Calculated properties

Tl$_2$WO$_6$ in Pbcn, orthorhombic
functional: r2SCAN
average volume per atom: 13.1 Å^3/atom

LaAlN$_2$ in P4/nmm, tetragonal
functional: r2SCAN
ρ$_{calc}$: 6.09 g/cc
E$_{hull}$ (compound itself excluded from the hull): 106 meV per atom
cohesive energy of the solid: 5.76 eV atom⁻¹